1. Nd2Mn3Sb4S12 (P-1), (001) surface, ending in Mn over S, from the bulk band edges: DFT-r2SCAN (remark: 4f levels left out) IP 4.5 eV
2. BaSnF6 (R-3), (14-50) surface, ending in F (out of BaSnF2) over half a plane of F, half a plane of F, BaSnF (out of BaSnF2) and 2 F, from the bulk band edges: DFT-r2SCAN IP 10.0 eV
3. chalcopyrite MgSnAs2 (I-42d), (101) surface, ending in half a plane of As over Mg, As and Sn, from the bulk band edges: DFT-HSE06 IP 4.9 eV
4. monoclinic MnSO3·3H2O, (010) facet, O (out of O2H) termination above H, H, OH (out of O2H) and S, from the bulk band edges: r2SCAN+U+rVV10 IP 6.1 eV
5. CdZnTeSe (Cc), (010) facet, CdTe termination above ZnSe, from the bulk band edges: DFT-HSE06 IP 5.9 eV
6. TeSe2 (C2/m), (100) facet, Se termination above Te, from the bulk band edges: DFT-HSE06 IP 5.3 eV
7. SrV(AsO4)2 (C2/m), (11-1) facet, O termination above As, O and O, from the bulk band edges: r2SCAN+U IP 7.3 eV
8. Rb2WCl6 (C2/m), (001) facet, RbCl3 termination above W, from the bulk band edges: r2SCAN+U+rVV10 IP 6.0 eV
9. NaBOB (Cmcm), (001) facet, O termination above O and C, from the bulk band edges: DFT-r2SCAN IP 8.1 eV
10. Cu10Hg3Zn2Sn5S20 (C2), (001) facet, half a layer of Hg termination above S, Cu, S, Sn, S, Cu, S, Hg, S, Cu, S, Sn and S, from the bulk band edges: DFT-r2SCAN IP 5.0 eV
11. defect chalcopyrite manganese thiogallate, (100) facet, half a layer of S termination above half a layer of S and MnGa2, from the bulk band edges: DFT-HSE06 IP 7.7 eV
12. C6H12Ga4O18P6 (P-1), (010) facet, Ga termination above O, from the bulk band edges: DFT-HSE06 IP 8.6 eV
13. Ba4InIrO8 (Cmmm), (041) facet, BaO termination above In and 2 O, from the bulk band edges: DFT-r2SCAN IP 3.5 eV
14. CuFeO3 (R-3), (10-11) facet, O termination above Cu, O and Fe, from the bulk band edges: r2SCAN+U IP 6.5 eV
15. Ba3Zn6Si4TeO20 (C2/m), (010) facet, half a layer of O termination above Ba3TeO4, from the bulk band edges: DFT-r2SCAN IP 5.4 eV
16. Ba3Sb2O (Pbam), (010) facet, Ba termination above O, from the bulk band edges: r2SCAN+rVV10 IP 1.9 eV
17. BaBi2S4 (Cmcm), (001) facet, BaS termination above S, from the bulk band edges: DFT-HSE06 IP 4.8 eV
18. palladium(II) oxychloride (I4_1/amd), (101) facet, half a layer of Pd termination above Cl, from the bulk band edges: DFT-r2SCAN IP 6.3 eV
19. Al4Sb3As (P-43m), (210) facet, Al termination above 2 Sb, from the bulk band edges: r2SCAN+rVV10 IP 5.0 eV
20. SnVO(PO4) (P-1), (001) facet, half a layer of SnO termination above SnO, from the bulk band edges: DFT-HSE06 IP 5.0 eV
21. KLiBeF4 (P6_3), (10-10) facet, LiBeF2 termination above F, from the bulk band edges: DFT-r2SCAN IP 9.1 eV
22. AgCuIn2Se4 (I-4), (101) facet, Cu termination above Se and Ag, from the bulk band edges: DFT-HSE06 IP 5.8 eV
23. K2Y4Cu4Se9 (C2/m), (001) facet, KCu termination above Se, from the bulk band edges: DFT-HSE06 IP 4.8 eV
24. RbH2PO3 (P21/c), (100) surface, ending in H over HO, P (out of RbPO), half a plane of O, RbO (out of RbPO), H and O, from the bulk band edges: DFT-r2SCAN IP 6.0 eV
25. Cs2CeCl6 (P-3m1), (0001) surface, ending in Cs over 3 Cl, from the bulk band edges: DFT-HSE06 IP 7.8 eV
26. KP (P212121), (010) surface, ending in K over P and K, from the bulk band edges: r2SCAN+rVV10 IP 1.9 eV
27. α-nickel molybdate (C2/m), (110) facet, half a layer of O termination above Mo, from the bulk band edges: r2SCAN+U IP 8.0 eV
28. stannite CuZn2InS4 (I-42m), (001) facet, half a layer of Zn termination above 2 S, from the bulk band edges: DFT-HSE06 IP 5.6 eV
29. brannerite-type MnV2O6 (C2/m), (10-1) surface, ending in O over O and VO, from the bulk band edges: r2SCAN+U IP 6.4 eV
30. FeCr2Se4 (C2/m), (100) facet, half a layer of Fe termination above Se, from the bulk band edges: DFT-r2SCAN IP 4.5 eV
31. yttrium orthovanadate (Cmcm), (001) facet, half a layer of Y termination above O, from the bulk band edges: DFT-r2SCAN IP 6.2 eV
32. Li3AuS2 (Ibam), (011) facet, half a layer of Li termination above S, from the bulk band edges: DFT-r2SCAN IP 5.2 eV